Simulation summary

r²SCAN with HSE06's shift run on a-Al-B-P-O (cation ratio Al:B:P = 58:28:14) (remark: a learned potential made the glass) finished: computed Tauc gap = 6.534 eV, refractive index at 633 nm = 1.553
r²SCAN with HSE06's shift run on a-Si28.5Mg14.7O27.3N29.6 (remark: a learned potential made the glass) finished: computed Tauc gap = 5.132 eV, refractive index at 633 nm = 1.814
r²SCAN with HSE06's shift run on amorphous Si91B9 oxynitride with 38% N (remark: a learned potential made the glass) finished: computed Tauc gap = 5.161 eV, refractive index at 633 nm = 1.639
r²SCAN with HSE06's shift run on a-Al-Ti-La-O (cation ratio Al:Ti:La = 35:35:30) (remark: a learned potential made the glass) finished: computed Tauc gap = 4.535 eV, refractive index at 633 nm = 2.012
r²SCAN with HSE06's shift run on a-In-Zn-W-O (cation ratio In:Zn:W = 51:39:10) (remark: a learned potential made the glass) finished: computed Tauc gap = 2.714 eV, refractive index at 633 nm = 2.117
r²SCAN with HSE06's shift run on a-Si30Ba6.9Al3.7O33.3N26.1 (remark: a learned potential made the glass) finished: computed Tauc gap = 4.764 eV, refractive index at 633 nm = 1.755
r²SCAN with HSE06's shift run on amorphous Sr-doped SiO2 (10 cation % Sr) (remark: a learned potential made the glass) finished: computed Tauc gap = 7.085 eV, refractive index at 633 nm = 1.496
r²SCAN with HSE06's shift run on a-(Al0.67B0.33)2O3 (remark: a learned potential made the glass) finished: computed Tauc gap = 6.300 eV, refractive index at 633 nm = 1.622
r²SCAN with HSE06's shift run on a-Si23.7Mg21O28.7N26.5 (remark: a learned potential made the glass) finished: computed Tauc gap = 4.709 eV, refractive index at 633 nm = 1.802
r²SCAN with HSE06's shift run on a-Al-Li-Sr-O (cation ratio Al:Li:Sr = 61:20:19) (remark: a learned potential made the glass) finished: computed Tauc gap = 5.342 eV, refractive index at 633 nm = 1.662
r²SCAN with HSE06's shift run on amorphous Sn74Si26 oxide (remark: a learned potential made the glass) finished: computed Tauc gap = 2.834 eV, refractive index at 633 nm = 1.918
r²SCAN with HSE06's shift run on a-Zr-Lu-La-Hf-O (cation ratio Zr:Lu:La:Hf = 64:18:13:5) (remark: a learned potential made the glass) finished: computed Tauc gap = 5.188 eV, refractive index at 633 nm = 2.115
r²SCAN with HSE06's shift run on a-Sn-Zr-In-O (cation ratio Sn:Zr:In = 68:18:14) (remark: a learned potential made the glass) finished: computed Tauc gap = 2.863 eV, refractive index at 633 nm = 2.086
r²SCAN with HSE06's shift run on a-Zr-Al-O (cation ratio Zr:Al = 58:42) (remark: a learned potential made the glass) finished: computed Tauc gap = 5.331 eV, refractive index at 633 nm = 2.020
r²SCAN with HSE06's shift run on amorphous Ta-doped Al2O3 (22 cation % Ta) (remark: a learned potential made the glass) finished: computed Tauc gap = 5.120 eV, refractive index at 633 nm = 1.798
r²SCAN with HSE06's shift run on amorphous indium-germanium-antimony-selenium (11 at.% In, 19 at.% Ge, 25 at.% Sb and 45 at.% Se) (remark: a learned potential made the glass; this method failed a lab check: Tauc gap, between like materials) finished: computed Tauc gap = 0.689 eV